We ran PET-OMat-S+D3(BJ) (machine-learned potential) on ordered GaSe0.875S0.125 [Cm, no. 8] (sheared by +2.25% between the [100] and [010] axes) and found that its energy relative to the unstrained cell is 1.281 meV/atom and its shear stress is 0.787 GPa.
When ordered AgTa0.5Nb0.5O3 [R3, no. 146] (biaxial ε∥ = +2%, (0001) plane) is calculated with GGA-PBEsol (remark: doubtful: it includes the strain energy of another functional's geometry), the energy relative to the unstrained cell is 17.56 meV/atom.
We ran AM05 on ZnI2O6 [P21] (+0.75% biaxial strain in the (001) plane) (remark: doubtful: it relaxed to a cell whose proportions differ from the given one's by over 8%) and found that its energy relative to the unstrained cell is 0.419 meV/atom and its mean in-plane stress, positive in tension is 0.507 GPa.
We ran r²SCAN on AsK4PZn [R3m, no. 160] (+3% uniaxial strain parallel to [11-20]) and found that its energy relative to the unstrained cell is 2.537 meV/atom and its uniaxial stress, positive in tension is 0.798 GPa.
We ran PET-MAD-S 1.6 (machine-learned potential) on ordered AlP0.5As0.5 [R3m, no. 160] (biaxial ε∥ = +3%, (0001) plane) and found that its energy relative to the unstrained cell is 19.04 meV/atom and its mean in-plane stress, positive in tension is 4.530 GPa.
We ran rigid-ion Morse (force field) on monoclinic O2Zr (+1.5% equibiaxial strain in (001), other strain components zero) and found that its energy relative to the unstrained cell is 10.52 meV/atom and its mean in-plane stress, positive in tension is 9.199 GPa.
When ordered Hg0.8Zn0.2Se [R3m, no. 160] (biaxial ε∥ = +1%, (0001) plane) is calculated with LAK, the energy relative to the unstrained cell is 1.438 meV/atom and the mean in-plane stress, positive in tension is 0.776 GPa.
We ran GGA-PBEsol on ordered Zr0.75Hf0.25O2 [P-4m2, no. 115] (biaxial ε∥ = +1.5%, (001) plane) and found that its energy relative to the unstrained cell is 8.291 meV/atom and its mean in-plane stress, positive in tension is 8.282 GPa.
We ran GFN1-xTB (tight binding) on C3Ti4 [R-3m, no. 166] (biaxial ε∥ = -3%, (10-10) plane) and found that its energy relative to the unstrained cell is 7.586 meV/atom and its mean in-plane stress, positive in tension is -3.378 GPa.
When CHfNV [R3m, no. 160] (biaxial ε∥ = -0.5%, (0001) plane) is calculated with SevenNet-l3i5 (machine-learned potential), the energy relative to the unstrained cell is 0.933 meV/atom and the mean in-plane stress, positive in tension is -2.880 GPa.
We ran PET-MAD-S 1.6+D3(BJ) (machine-learned potential) on Ga4Te2SeS [P3m1] (+1.2% biaxial strain in the (0001) plane) and found that its energy relative to the unstrained cell is 2.259 meV/atom and its mean in-plane stress, positive in tension is 1.152 GPa.
When CNdRh3 [Pm-3m, no. 221] (biaxial ε∥ = -0.75%, (001) plane) is calculated with r²SCAN, the energy relative to the unstrained cell is 1.563 meV/atom and the mean in-plane stress, positive in tension is -2.137 GPa.
We ran rigid-ion Morse (force field) on ordered Zr0.5Ti0.5O2 [I-4m2, no. 119] (+2% equibiaxial strain in (001), other strain components zero) and found that its energy relative to the unstrained cell is 15.78 meV/atom and its mean in-plane stress, positive in tension is 9.222 GPa.
We ran PET-OMat-S (machine-learned potential) on GeSi2 [P3m1] (-3% uniaxial strain along [0001]) and found that its energy relative to the unstrained cell is 9.663 meV/atom and its uniaxial stress, positive in tension is -4.826 GPa.
When a free-standing 2D crystal of Bi2GeTe4 (+2% equibiaxial in-plane strain) is calculated with MACE-MPA-0 (machine-learned potential), the energy relative to the unstrained cell is 5.053 meV/atom and the mean in-plane stress, positive in tension is 1.665 N/m.
When a free-standing 2D crystal of GeSb2Se2Te2 (uniaxial strain of +2.25% parallel to the shortest primitive vector) is calculated with GGA-PBEsol, the energy relative to the unstrained cell is 2.504 meV/atom and the uniaxial stress, positive in tension is 1.856 N/m.